Calculated properties

[an eight-band fit to HSE06 with spin-orbit coupling] KNa2Bi (Fm-3m, #225): effective Kane energy in the fit to HSE06's bands = 11.10 eV, mass of the lowest empty band at Γ in the fit to HSE06's bands = 0.009 m₀, heavy holes' mass along [100] in the fit to HSE06's bands = 0.55 m₀